Computed values

Formula, Space group, System, Functional, Remark, EPC constant λ, Conduction-electron mean free path at 300 K [nm]
orthorhombic Rh3Ag, "Cmmm, #65", -, DFT-PBEsol, -, 0.488, 3.538
orthorhombic ScPtCu, "Cmcm, #63", -, DFT-r2SCAN, -, 0.339, 7.355
orthorhombic Sr2Al3, "Fdd2, #43", same cell size and shape as Ca2Al3, DFT-PBEsol, -, 0.675, 2.933
monoclinic TaTiGeSi3, "C2, #5", -, DFT-r2SCAN, -, 0.203, 18.93
monoclinic Zr4CN3, "P2/m, #10", -, DFT-r2SCAN, -, 0.513, 6.370
orthorhombic TiMo2Sb, "Ama2, #40", -, DFT-r2SCAN, -, 0.517, 4.039
orthorhombic Ta3HfC4, "Pmmm, #47", same cell size and shape as Ta3TiC4, DFT-PBEsol, -, 0.583, 6.438
cubic TiCu2Ga, "Fm-3m, #225", -, DFT-PBEsol, -, 0.324, 6.069
C54-TiSi2, -, -1% (010) biaxial strain, DFT-r2SCAN, -, 0.290, 12.75
orthorhombic IrGa2, "Immm, #71", -, DFT-r2SCAN, doubtful, 0.759, 6.928
CaAg3Zn2, Cmmm, -, DFT-r2SCAN, -, 0.478, 9.850
C15 TaV2, -, -, DFT-PBEsol, -, 0.806, 1.571
cubic Be2Au, "Fd-3m, #227", same cell size and shape as Be2Cu, DFT-r2SCAN, -, 0.214, 29.75
monoclinic TiNbVN3, "Cm, #8", -, DFT-r2SCAN, -, 0.406, 3.252
cubic CoZnSb, "F-43m, #216", -, DFT-r2SCAN, -, 0.441, 6.406
cubic MgTiNi4, "F-43m, #216", same cell size and shape as MgHfNi4, DFT-r2SCAN, -, 0.189, 5.406